Simulation summary

| compound | space group | theory | result |
|---|---|---|---|
| CaTiRh | P4/nmm | r2SCAN | imaginary dielectric function ε2 (interband only) at 3 eV 11; imaginary dielectric function ε2 (interband only) at 5 eV 11 |
| Hf5ZnIn4 | P4/mmm, #123 | r2SCAN | imaginary dielectric function ε2 (interband only) at 3 eV 16; imaginary dielectric function ε2 (interband only) at 5 eV 11 |
| SrMnAl3 | Pm-3m, #221 | r2SCAN | imaginary dielectric function ε2 (interband only) at 0.5 eV 14; imaginary dielectric function ε2 (interband only) at 0.75 eV 9.6; imaginary dielectric function ε2 (interband only) at 1 eV 18; imaginary dielectric function ε2 (interband only) at 1.25 eV 13; imaginary dielectric function ε2 (interband only) at 1.5 eV 14; imaginary dielectric function ε2 (interband only) at 2 eV 14 |
| LaNiPdAl5 | Imm2, #44 | r2SCAN | imaginary dielectric function ε2 (interband only) at 0.5 eV 33; imaginary dielectric function ε2 (interband only) at 0.75 eV 37; imaginary dielectric function ε2 (interband only) at 1 eV 25; imaginary dielectric function ε2 (interband only) at 1.25 eV 21; imaginary dielectric function ε2 (interband only) at 1.5 eV 20; imaginary dielectric function ε2 (interband only) at 2 eV 24 |
| MgTi4GaC2 | P-6m2, #187 | r2SCAN | imaginary dielectric function ε2 (interband only) at 3 eV 12; imaginary dielectric function ε2 (interband only) at 5 eV 9.4 |
| Ca8PdSn2 | C2/m, #12 | r2SCAN | imaginary dielectric function ε2 (interband only) at 0.5 eV 36; imaginary dielectric function ε2 (interband only) at 0.75 eV 32; imaginary dielectric function ε2 (interband only) at 1 eV 25; imaginary dielectric function ε2 (interband only) at 1.25 eV 22; imaginary dielectric function ε2 (interband only) at 1.5 eV 14; imaginary dielectric function ε2 (interband only) at 2 eV 14 |
| ScRh2Si2 | I4/mmm | r2SCAN | imaginary dielectric function ε2 (interband only) at 0.5 eV 43; imaginary dielectric function ε2 (interband only) at 0.75 eV 35; imaginary dielectric function ε2 (interband only) at 1 eV 32; imaginary dielectric function ε2 (interband only) at 1.25 eV 25; imaginary dielectric function ε2 (interband only) at 1.5 eV 22; imaginary dielectric function ε2 (interband only) at 2 eV 19 |
| Ca2Pt2Cu | Immm, #71 | r2SCAN | imaginary dielectric function ε2 (interband only) at 3 eV 9.3; imaginary dielectric function ε2 (interband only) at 5 eV 6.9 |
| Pt4GaSb | P4/mmm, #123 | r2SCAN | imaginary dielectric function ε2 (interband only) at 3 eV 9.6; imaginary dielectric function ε2 (interband only) at 5 eV 7.0 |
| Sc5CoAu2 | Pbam, #55 | r2SCAN | imaginary dielectric function ε2 (interband only) at 3 eV 12; imaginary dielectric function ε2 (interband only) at 5 eV 5.6 |
| Y3Pd4In2 | C2/m, #12 | r2SCAN | imaginary dielectric function ε2 (interband only) at 0.5 eV 88; imaginary dielectric function ε2 (interband only) at 0.75 eV 56; imaginary dielectric function ε2 (interband only) at 1 eV 32; imaginary dielectric function ε2 (interband only) at 1.25 eV 22; imaginary dielectric function ε2 (interband only) at 1.5 eV 15; imaginary dielectric function ε2 (interband only) at 2 eV 11 |
| Hf2RuPt5 | Pbam, #55 | r2SCAN | imaginary dielectric function ε2 (interband only) at 3 eV 30; imaginary dielectric function ε2 (interband only) at 5 eV 12 |